{"compound": "ZrMo2O8 (zirconium molybdate)", "space_group": "C2/m, #12", "system": "-0.8% uniaxial strain parallel to [001]", "method": "RS-DDH", "calculated lowest direct bandgap [eV]": 4.962}
{"compound": "K2NaTiOF5", "space_group": "I4mm", "method": "DD-PBE0", "calculated lowest direct bandgap [eV]": 9.054}